{"formula": "Ba(C2H4O7P2)(H2O)4²⁻ (aq)", "case": "distorted capped trigonal prismatic, singlet, ligand bound by 3 phosphoryl O, protonated at alcohol O; ligand, in any protonation state: 1-hydroxyethane-1,1-diphosphonate", "xc": "B3LYP-D4/C-PCM with no outer waters", "shortest interatomic distance from Ba to the ligand's phosphoryl O [Å]": 2.636, "longest bond length from Ba to the ligand's phosphoryl O [Å]": 2.816, "r_min(Ba–O_water) [Å]": 2.794, "Ba–H2O bond length (max) [Å]": 2.974}